Formula	Symmetry	Case	Functional	Result
ordered Sn0.25Si0.75O2	#71	-	rigid-ion Morse (force field)	highest zone-centre vibration of the computed cell 1051 cm⁻¹; energy of mixing from SnO2 and SiO2 in the P42/mnm structure 88.09 meV/atom
Sn3GeSe4	Pm-3m	-	DFT-LDA	highest zone-centre vibration of the computed cell 111.2 cm⁻¹
Ag2 P2 S1 Te5	#5	-	PBE+D3	highest zone-centre vibration of the computed cell 442.8 cm⁻¹
ordered CdTe0.25Se0.75	#215	-	DFT (PBE)	highest zone-centre vibration of the computed cell 163.8 cm⁻¹; energy of mixing from CdSe and CdTe in the F-43m structure 10.84 meV/atom
ordered Al0.5Ga0.5P	#115	-	r2SCAN meta-GGA	highest zone-centre vibration of the computed cell 438.1 cm⁻¹; energy of mixing from AlP and GaP in the F-43m structure 3.513 meV/atom
ordered Sn0.5Si0.5	#36	-	DFT (PBEsol)	highest zone-centre vibration of the computed cell 343.5 cm⁻¹; energy of mixing from Si and Sn in the P63/mmc structure 139.5 meV/atom
lead hafnium titanium oxide (Pb2HfTiO6)	#107	-	DFT (PBE)	highest zone-centre vibration of the computed cell 782.7 cm⁻¹
tantalum platinum sulfide (Ta3PtS8)	-	two-dimensional crystal	PET-OMAD-S (machine-learned potential)	highest zone-centre vibration of the computed cell 353.3 cm⁻¹
zirconium tin oxide (Zr3SnO8)	#121	-	r2SCAN meta-GGA	highest zone-centre vibration of the computed cell 716.9 cm⁻¹
S6 Sb8 Se1 Te5	#6	-	MACE-MPA-0+D3(BJ) (machine-learned potential)	highest zone-centre vibration of the computed cell 304.6 cm⁻¹; energy of mixing from Sb4S3Se3 and Sb4S3Te3 in the P21/m structure 2.461 meV/atom
ordered Zn0.25Cd0.75Te	#215	-	DFT (PBEsol)	highest zone-centre vibration of the computed cell 168.0 cm⁻¹; energy of mixing from ZnTe and CdTe in the F-43m structure 6.426 meV/atom
ordered InAs0.5P0.5	#115	-	GFN1-xTB (tight binding)	highest zone-centre vibration of the computed cell 326.4 cm⁻¹; energy of mixing from InAs and InP in the F-43m structure -25.58 meV/atom
S1 Se1 Si1	-	two-dimensional crystal	DFT (PBE)	highest zone-centre vibration of the computed cell 560.0 cm⁻¹; energy of mixing from SiS2 and SiSe2 as such sheets 3.655 meV/atom
B2 C14 Cs1 Rb1	#44	-	PET-OMat-S (machine-learned potential)	highest zone-centre vibration of the computed cell 1482 cm⁻¹; energy of mixing from CsBC7 and RbBC7 in the Amm2 structure 0.307 meV/atom
calcite-type SrCO3	#167	-	DFT (PBEsol)	highest zone-centre vibration of the computed cell 1426 cm⁻¹
ordered In0.75Ga0.25N	#215	-	DFT (PBE)	highest zone-centre vibration of the computed cell 573.5 cm⁻¹; energy of mixing from GaN and InN in the F-43m structure 29.93 meV/atom